DFT results

[HSE06 on r²SCAN+rVV10 geometries] 1L-SnS (SnS-type), at -2% strain along the zigzag axis with the other axis held, uniform polarization reversal at fixed lattice (remark: not checked against measurements; not at this method's own saddle): E_barrier (polarization switching) = 89.71 meV per 4-atom cell
[LDA] single-layer SnTe with the SnS-type structure, at +2% strain along the armchair axis with the other axis held, uniform polarization reversal at fixed lattice (remark: not checked against measurements): E_barrier (polarization switching) = 1.06 meV per 4-atom cell
[HSE06 on r²SCAN+rVV10 geometries] single-layer GeSe with the SnS-type structure, ε_biaxial = -2%, homogeneous +P to −P switching, clamped cell (remark: not checked against measurements; not at this method's own saddle): E_barrier (polarization switching) = 316.22 meV per 4-atom cell
[r2SCAN] single-layer SnSe with the SnS-type structure, ε_biaxial = -4%, homogeneous +P to −P switching, clamped cell (remark: not checked against measurements): E_barrier (polarization switching) = 49.20 meV per 4-atom cell
[r²SCAN+rVV10] single-layer GeS with the SnS-type structure, at -2% strain along the zigzag axis with the other axis held, uniform polarization reversal at fixed lattice (remark: not checked against measurements; the gap closes away from the polar form, so it's sensitive to the k-mesh): E_barrier (polarization switching) = 622.98 meV per 4-atom cell